Calculated properties

formula; system; functional; remark; result
β-Si3N4(0001) with surface densities of 6.0 nm⁻² for NH2 and 6.0 nm⁻² for NH; "band of the skeletal bend at C bonded to Mo and O (mixed with the skeletal bend at Mo bonded to five C and N; the lower in wavenumber of 2 such; one mode per cell) at the reacting site after the step Mo(CO)6 → Mo(CO)5* + CO, 1.5 nm² surface cell"; PBEsol; "not checked against measurements; the product may have lower forms"; infrared intensity (per cell, field normal to the surface) 0.3 km/mol
NH2-terminated α-cristobalite SiO2(101) (4.9 NH2/nm²); "band of the symmetric N-H stretch of weakly hydrogen-bonded NH2 bonded to Si (the lower in wavenumber of 2 such; 4 modes per cell), 1.6 nm² surface cell"; PBEsol; "not checked against measurements; one of several forms of this termination; rough, from few k-points"; infrared intensity (per cell, summed over both in-plane directions) 1800 km/mol
otherwise H-covered Si(001)-2×1, with its top layer of Ge; "band of the wag of H bonded to B and Ge (mixed with the rock of BH2 bonded to two Ge; twist of BH2 bonded to two Ge; one mode per cell) at the reacting site after the step B2H6(g) → BH3* + BH3(g) (at the two atoms of one dimer (bare Ge and bare Ge)), 2.4 nm² surface cell"; PBEsol; "not checked against measurements; the product may have lower forms; rough, from few k-points"; infrared intensity (per cell, summed over both in-plane directions) 77 km/mol
TiN(111), with a full layer of NH in the places of the next N; "band of the bend of NH bonded to three Ti (the 2nd highest in wavenumber of 3 such; 10 modes per cell), 0.9 nm² surface cell"; r2SCAN+rVV10; "not checked against measurements; an idealized termination; less sure, as it couples to atoms that were held"; infrared intensity (per cell, field normal to the surface) 0.0 km/mol
hydroxylated (0001) surface of α-Al2O3 at a bridging OH coverage of 15.3 nm⁻²; "band of the bend of OH bonded to two Al (mixed with the Al-O stretch of OH bonded to two Al; the 5th highest in wavenumber of 5 such; 2 modes per cell) at the reacting site after the step O-H* + MoCl5 → O-MoCl4* + HCl, 1.4 nm² surface cell"; PBEsol; "not checked against measurements; the product may have lower forms; less sure, as it couples to atoms that were held"; infrared intensity (per cell, field normal to the surface) 20 km/mol
hydroxylated monoclinic HfO2(-111), with 2.3 terminal OH and 2.3 bridging OH per nm²; band of the bend of OH bonded to Hf (3 modes per cell) at the reacting site before the step O-H* + HfI4 → O-HfI3* + HI, 1.3 nm² cell; r2SCAN+rVV10; not checked against measurements; infrared intensity (per cell, field normal to the surface) 90 km/mol
2×1-reconstructed (100) face of germanium with each row consisting of identically oriented OH–Ge–Ge–H dimers; band of the umbrella of CH3 bonded to Si (3 modes per cell) at the reacting site after the step O-H* + SiMe3(NMe2) → O-SiMe3* + HNMe2, 1.3 nm² surface cell; rev-vdW-DF2; "not checked against measurements; the product may have lower forms"; infrared intensity (per cell, field normal to the surface) 16 km/mol